| formula | case | method | remark | result |
|---|---|---|---|---|
| CHCHO on Rh(100) | - | r2SCAN+rVV10//rev-vdW-DF2 | the same calculation in rev-vdW-DF2 missed its lab check | formation energy relative to CH4(g), H2O(g) and H2(g) 1.82 eV |
| CH2CH2I adsorbed on Mo(110) precovered with 5.3 I per nm² | 1.12 nm² cell | RPBE//rev-vdW-DF2 | the same calculation in rev-vdW-DF2 missed its lab check on clean surfaces; the layer rearranges into a higher form than its reference, and a lower one may exist | formation energy relative to CH4(g), HI(g) and H2(g) 2.89 eV |
| interstitial O near the interface of SiO2 on the polar faces of 4H-SiC | 0.6 Å into the amorphous SiO2 from interface 2, the C face, (000-1), of 4H-SiC against SiO2, bonded to 2 Si at charge 0, bonded to 2 Si at charge -2, Fermi level at the VBM of 4H-SiC, against O2 molecules | r2SCAN | one site in one model; includes a wider rearrangement of the stack; its rebonding leaves an atom further out short of a bond; the defect moves or rebonds away from this site; not checked against measurements | defect formation energy in charge state -1 0.16 eV |